Simulation summary

* ZrO2(-111) (monoclinic, hydroxylated, bridging OH at 4.5 nm⁻²), surface Zr atom (bonded to 6 O, and to O of the adsorbate; 1.2 Å below the adsorbate-free surface's top heavy atom) beside intact adsorbed AlMe2(OiPr), areal coverage of 0.75 per square nanometer: r2SCAN ΔSCF on r2SCAN+rVV10 geometries (remark: its lab check passed, but had no case like this; a bond of the surface opens; less sure for a transition metal in a compound) Zr 3d5/2 BE shift from the substrate signal 0.20 eV, Zr 3d5/2 BE shift from the substrate line (initial-state part only) 0.14 eV, final-state component of the Zr 3d5/2 CLS (referenced to the substrate line) 0.06 eV